Calculated properties

| Formula | Space group | Theory | Remark | Incompressibility [GPa] |
|---|---|---|---|---|
| BaZnGa2Si | I-4m2, no. 119 | SevenNet-0 (machine-learned potential) | - | 46 |
| TiTa2VC3 | R3m | SevenNet-0 (machine-learned potential) | doubtful: the cell is unstable against strain in DFT | 188 |
| HfZrSe2Te2 | P-3m1, no. 164 | rVV10 | - | 31 |
| V6Mo3TiCr2 | Immm | PBEsol | - | 219 |
| ordered Rb1.5K0.5Se | P-4m2, no. 115 | PET-MAD-S 1.6 (machine-learned potential) | - | 15 |
| CdHgZn2S4 | P-42m, no. 111 | PET-OMat-S+D3(BJ) (machine-learned potential) | - | 66 |
| Zr3Ga | Pm-3n, no. 223 | PET-OMAD-S (machine-learned potential) | - | 97 |
| MgRh2Si | Fm-3m, no. 225 | PET-OMAD-S (machine-learned potential) | - | 191 |